Computed values

Q: What does r2SCAN give for HfCo3B2 (space group P6/mmm)?
A: The shortest Co–B distance is 2.05 Å and the shortest Hf–B distance is 2.77 Å.

Q: What does r2SCAN give for Cs2AgP2O7 (space group Cc)?
A: The shortest P–O distance is 1.50 Å, the shortest Ag–O distance is 2.11 Å and the shortest Cs–O distance is 3.01 Å.